First-principles data

Sc2CuTlSe4 in R3m / r²SCAN / density 5.94 g/cm³ / energy above competing phases 11 meV/atom / cohesive energy 4.38 eV/atom
PtLa in Pm-3m, (210) surface / r2SCAN+rVV10 / surface energy 1.22 J/m²
CoVB3 in Cmcm / r²SCAN / energy of formation -0.60 eV per atom
LiKO in P4/nmm / HSE06+D3 / calculated band gap 5.62 eV